Computed values

[GGA-PBE] In1 S3 Sc1 (space group P63/mmc): ρ_calc = 3.611 g/cc, average nearest-neighbor distance = 2.555 Å, unit-cell parameter a = 4.158 Å, lattice constant c = 15.72 Å, d_avg (S site to first-shell neighbours) = 2.623 Å
[GGA-PBEsol] Al1 In1 Sb2 (space group P-4m2): ρ_calc = 5.025 g/cc, average nearest-neighbor distance = 2.716 Å, unit-cell parameter a = 4.487 Å, lattice constant c = 6.323 Å, smallest separation between any indium atom and another atom = 2.805 Å